First-principles data

gas-phase reaction ZrCp(NEt2)3 → ZrCp(NEt2)2 + NEt2 | PBE0-D3(BJ) | Zr-N distance to the leaving ligand in the reactant 2.086 Å | total Wiberg-Mayer bond order to the leaving ligand 0.91 | relaxed force constant of the bond that breaks 248 N/m | Bader charge on the leaving ligand in the reactant -0.61 e | electronic dissociation energy to unrelaxed fragments 381 kJ/mol
gas-phase reaction Zr(NMe2)4(py) → Zr(NMe2)4 + pyridine, py: pyridine | PBE0-D3(BJ) | Zr-N distance to the leaving ligand in the reactant 2.539 Å | total Wiberg-Mayer bond order to the leaving ligand 0.22 | relaxed force constant of the bond that breaks 54 N/m | Bader charge on the leaving ligand in the reactant 0.02 e | electronic dissociation energy to unrelaxed fragments 89 kJ/mol
gas-phase reaction ZrMe(NMe2)3 → ZrMe(NMe2)2 + NMe2 | PBE0-D3(BJ) | Zr-N distance to the leaving ligand in the reactant 2.035 Å | total Wiberg-Mayer bond order to the leaving ligand 1.00 | relaxed force constant of the bond that breaks 289 N/m | Bader charge on the leaving ligand in the reactant -0.58 e | electronic dissociation energy to unrelaxed fragments 402 kJ/mol
gas-phase reaction Zr(NMe2)4 → Zr(NMe2)3 + NMe2 | PBE0-D3(BJ) | Zr-N distance to the leaving ligand in the reactant 2.056 Å | total Wiberg-Mayer bond order to the leaving ligand 0.92 | relaxed force constant of the bond that breaks 265 N/m | Bader charge on the leaving ligand in the reactant -0.60 e | electronic dissociation energy to unrelaxed fragments 386 kJ/mol
gas-phase reaction ZrCl(NH2)3 → ZrCl(NH2)2 + NH2 | PBE0-D3(BJ) | Zr-N distance to the leaving ligand in the reactant 2.025 Å | total Wiberg-Mayer bond order to the leaving ligand 1.08 | relaxed force constant of the bond that breaks 311 N/m | Bader charge on the leaving ligand in the reactant -0.58 e | electronic dissociation energy to unrelaxed fragments 444 kJ/mol
the gas-phase reaction Zr(NMe2)3(NSi2H6) → Zr(NMe2)3 + NSi2H6, NSi2H6: disilylamido | PBE0-D3(BJ) | Zr-N distance to the leaving ligand in the reactant 2.117 Å | total Wiberg-Mayer bond order to the leaving ligand 0.73 | relaxed force constant of the bond that breaks 201 N/m | Bader charge on the leaving ligand in the reactant -0.70 e | electronic dissociation energy to unrelaxed fragments 492 kJ/mol
gas-phase reaction ZrCl4(py) → ZrCl4 + pyridine, py: pyridine | PBE0-D3(BJ) | Zr-N distance to the leaving ligand in the reactant 2.453 Å | total Wiberg-Mayer bond order to the leaving ligand 0.30 | relaxed force constant of the bond that breaks 77 N/m | Bader charge on the leaving ligand in the reactant 0.07 e | electronic dissociation energy to unrelaxed fragments 134 kJ/mol
gas-phase reaction ZrCl4(NCMe) → ZrCl4 + MeCN, NCMe: acetonitrile | PBE0-D3(BJ) | Zr-N distance to the leaving ligand in the reactant 2.394 Å | total Wiberg-Mayer bond order to the leaving ligand 0.30 | relaxed force constant of the bond that breaks 73 N/m | Bader charge on the leaving ligand in the reactant 0.05 e | electronic dissociation energy to unrelaxed fragments 98 kJ/mol
gas-phase reaction Zr(NMe2)3(OtBu) → Zr(NMe2)2(OtBu) + NMe2 | PBE0-D3(BJ) | Zr-N distance to the leaving ligand in the reactant 2.047 Å | total Wiberg-Mayer bond order to the leaving ligand 0.95 | relaxed force constant of the bond that breaks 281 N/m | Bader charge on the leaving ligand in the reactant -0.59 e | electronic dissociation energy to unrelaxed fragments 389 kJ/mol
the gas-phase reaction Zr(NiPr2)4 → Zr(NiPr2)3 + NiPr2 | PBE0-D3(BJ) | Zr-N distance to the leaving ligand in the reactant 2.088 Å | total Wiberg-Mayer bond order to the leaving ligand 0.91 | relaxed force constant of the bond that breaks 245 N/m | Bader charge on the leaving ligand in the reactant -0.61 e | electronic dissociation energy to unrelaxed fragments 401 kJ/mol
the gas-phase reaction Zr(NMe2)4(NH2Me) → Zr(NMe2)4 + MeNH2 | PBE0-D3(BJ) | Zr-N distance to the leaving ligand in the reactant 2.534 Å | total Wiberg-Mayer bond order to the leaving ligand 0.23 | relaxed force constant of the bond that breaks 52 N/m | Bader charge on the leaving ligand in the reactant 0.04 e | electronic dissociation energy to unrelaxed fragments 85 kJ/mol
gas-phase reaction Zr(NMe2)2 → Zr(NMe2) + NMe2 | PBE0-D3(BJ) (remark: a ground state's spin is unsure) | Zr-N distance to the leaving ligand in the reactant 2.000 Å | total Wiberg-Mayer bond order to the leaving ligand 1.11 | relaxed force constant of the bond that breaks 312 N/m | Bader charge on the leaving ligand in the reactant -0.60 e | electronic dissociation energy to unrelaxed fragments 390 kJ/mol
gas-phase reaction ZrCp2(NEt2)2 → ZrCp2(NEt2) + NEt2 | PBE0-D3(BJ) | Zr-N distance to the leaving ligand in the reactant 2.097 Å | total Wiberg-Mayer bond order to the leaving ligand 0.92 | relaxed force constant of the bond that breaks 224 N/m | Bader charge on the leaving ligand in the reactant -0.58 e | electronic dissociation energy to unrelaxed fragments 346 kJ/mol